Computed values

When Sr<sub>6</sub>In<sub>5</sub> (space group #71) is calculated with r²SCAN, the worst-axis resistivity scaling figure of merit ρ<sub>0</sub> × λ is 51.8 ×10⁻¹⁶ Ω m² and the spin polarisation of the current is -53 %.
We ran r²SCAN on hcp Rh (space group P63/mmc) and found that its electric field gradient V<sub>zz</sub> at Rh is 0.88 ×10²¹ V/m² and its EFG asymmetry (Rh) is 0.00.
We ran r2SCAN+U on Mg(VO)<sub>2</sub>(PO<sub>4</sub>)<sub>2</sub> (space group #14) and found that its mean atomic volume is 11.4 Å³/atom.
We ran r2SCAN+rVV10 on TlTaO3 (space group P-31c) and found that its per-atom electron population of the occupied Tl(6s) states is 1.7, its occupied Tl 6s band centre relative to the VBM is -3.63 eV, its per-atom electron population of the occupied Tl(6p) states is 0.6, its occupied Tl 6p band centre relative to the VBM is -3.71 eV, its per-atom electron population of the occupied Ta(5d) states is 2.3 and its occupied Ta 5d band centre relative to the VBM is -4.93 eV.